According to r2SCAN + defect scattering theory, substitutional B (B_Nb) in the off-centre configuration in niobium disilicide (P6222) (remark: not checked against measurements) has an average residual resistivity per at.% over crystal directions, dilute limit of 63.9 μΩ cm per at.%, a specific residual resistivity along the a axis (dilute limit) of 77.9 μΩ cm per at.% and a specific residual resistivity along the c axis (dilute limit) of 36.1 μΩ cm per at.%.

At the RPBE + defect scattering theory level, substitutional Nb (NbIr) in iridium (Fm-3m) (remark: spin-orbit coupling would change it) shows a residual resistivity increase per at.% of defects, dilute limit of 2.47 μΩ cm per at.%.

At the r2SCAN + defect scattering theory level, substitutional O (O_Si) in the off-centre configuration in molybdenum disilicide (I4/mmm) (remark: not checked against measurements; only the initial slope, as a whole at.% may add far less; may not be converged with the cell's size) shows an average residual resistivity per at.% over crystal directions, dilute limit of 124 μΩ cm per at.%, a specific residual resistivity along the a axis (dilute limit) of 111 μΩ cm per at.% and a specific residual resistivity along the c axis (dilute limit) of 149 μΩ cm per at.%.

At the RPBE + defect scattering theory level, off-center F on Si's site in Mo3Si (Pm-3n) (remark: not checked against measurements) shows a residual resistivity increase per at.% of defects, dilute limit of 15.2 μΩ cm per at.%.

At the r2SCAN + defect scattering theory level, a Pt self-interstitial (Pt(i)) in Al3Pt2 (P-3m1) (remark: not checked against measurements; spin-orbit coupling would change it) shows an average residual resistivity per at.% over crystal directions, dilute limit of 17.3 μΩ cm per at.%, a specific residual resistivity along the a axis (dilute limit) of 13.8 μΩ cm per at.% and a specific residual resistivity along the c axis (dilute limit) of 24.5 μΩ cm per at.%.

According to RPBE + defect scattering theory, W on Al's site in RuAl (Pm-3m) (remark: not checked against measurements) has a residual resistivity increase per at.% of defects, dilute limit of 4.44 μΩ cm per at.%.

According to LAK + defect scattering theory, a substitutional Cl impurity at the Si site (ClSi) in tantalum disilicide (P6222) (remark: not checked against measurements) has an average residual resistivity per at.% over crystal directions, dilute limit of 47.6 μΩ cm per at.%.

At the PBEsol + defect scattering theory level, an interstitial Cl atom (Cl(i)) in Al3Ni2 (P-3m1) (remark: not checked against measurements; a host atom left its site as it relaxed) shows an average residual resistivity per at.% over crystal directions, dilute limit of 37.4 μΩ cm per at.%.

At the PBEsol + defect scattering theory level, a substitutional Ir impurity at the Ni site (IrNi) in nickel monoaluminide (Pm-3m) (remark: not checked against measurements) shows a residual resistivity increase per at.% of defects, dilute limit of 3.34 μΩ cm per at.%.

According to RPBE + defect scattering theory, substitutional Ti (TiCu) in copper (Fm-3m) has a residual resistivity increase per at.% of defects, dilute limit of 11.6 μΩ cm per at.%.

At the LAK + defect scattering theory level, chlorine replacing aluminum in zirconium trialuminide (Al₃Zr) (No. 139) (the 4c Al site, D023 structure) (remark: not checked against measurements) shows an average residual resistivity per at.% over crystal directions, dilute limit of 34.7 μΩ cm per at.%.

According to LAK + defect scattering theory, substitutional Sb (SbAg) in silver (Fm-3m) has a residual resistivity increase per at.% of defects, dilute limit of 8.07 μΩ cm per at.%.

At the PBEsol + defect scattering theory level, an Al self-interstitial (Al(i)) in Al4Ca (I4/mmm) (remark: not checked against measurements; less reliable, as a host atom has left its site) shows an average residual resistivity per at.% over crystal directions, dilute limit of 21.0 μΩ cm per at.%.

At the LAK + defect scattering theory level, substitutional O (O_Si) in the off-centre configuration in ditantalum silicide (I4/mcm) (remark: not checked against measurements; spin-orbit coupling would change it) shows an average residual resistivity per at.% over crystal directions, dilute limit of 31.6 μΩ cm per at.%.

According to LAK + defect scattering theory, a substitutional Mo impurity at the Sc site (MoSc) in scandium trialuminide (Pm-3m) (remark: not checked against measurements) has a residual resistivity increase per at.% of defects, dilute limit of 14.5 μΩ cm per at.%.

According to RPBE + defect scattering theory, substitutional O (O_Os) in the off-centre configuration in osmium monosilicide (Pm-3m) (remark: not checked against measurements; may not be converged with the cell's size; spin-orbit coupling would change it) has a residual resistivity increase per at.% of defects, dilute limit of 10.4 μΩ cm per at.%.